Calculated properties

According to r2SCAN+D4, triclinic Cl2OS in P-1 has a computed direct band gap of 3.88 eV.

At the DFT-r2SCAN level, tetragonal Cu2FeTi2 in I4/mmm shows a theoretical density of 6.99 g cm⁻³, a ΔE vs. competing phases of -3 meV/atom, an E_coh of 4.54 eV per atom and a total DOS at the Fermi energy of 0.54 per eV per atom.

At the DFT-HSE06 level, tetragonal Li3PS4 in I-42m shows a computed E_g of 4.04 eV.

At the DD-r2SCANH with spin-orbit coupling level, hexagonal Cs2F6Pb in P63mc shows a computed E_g of 8.84 eV.

According to r2SCAN+rVV10, tetragonal Cl4MoORb3 in P4/mmm has a largest local moment of 0.40 μB, a magnetization of 0.04 T, an abs(P(E_F)) of 24 % and a FM stabilisation energy against the most favourable competing order of 22 meV per magnetic atom.

According to DFT-PBE, hexagonal NiPW in P-62m has a theoretical density of 12.17 g cm⁻³, a ΔE vs. competing phases of 30 meV/atom, an E_coh of 5.90 eV per atom and a total DOS at the Fermi energy of 0.83 per eV per atom.

At the DFT-HSE06 level, Bi2SeS2 in Pnma shows a computed E_g of 1.78 eV.

According to DFT-r2SCAN, rhombohedral Mg2S8TiY3 in R-3m (remark: the magnetic order is undecided) has a magnetic moment of 0.07 μB per atom.

According to DFT-r2SCAN, orthorhombic AlNiSc in Cmcm has a theoretical density of 4.70 g cm⁻³, a ΔE vs. competing phases of 8 meV/atom, an E_coh of 4.72 eV per atom and a total DOS at the Fermi energy of 0.57 per eV per atom.

According to r2SCAN+rVV10, Cs2(N3)Br in P4/mmm has an atomic volume of 27.7 Å³/atom.

At the DFT-HSE06 level, hexagonal BiLiSr in P63/mmc shows a computed direct band gap of 1.18 eV.

At the r2SCAN+D4 level, triclinic C2H7As in P-1 shows a ΔH_f of -0.10 eV per atom.